DFT results

We ran RPBE ΔSCF on r²SCAN+rVV10 geometries on a surface Rh atom (bonded to 9 Rh, and to N of the adsorbate; 0.1 Å above the adsorbate-free surface's top heavy atom; one of 2 alike) beside the adsorbed product of the step SiMe3* → SiMe2* + Me* (earlier: SiMe3(NMe2) dissociates at its bond to NMe2) on adsorbate-free Rh(111) (coverage 1.01 × 10¹⁴ cm⁻²) (remark: its lab check passed, but had no case like this; the product may have lower forms) and found that its Rh 3d5/2 binding energy (referenced to the Fermi level, calibrated to one measured line) is 307.11 eV and its Rh 3d5/2 binding energy shift relative to the substrate peak is -0.11 eV.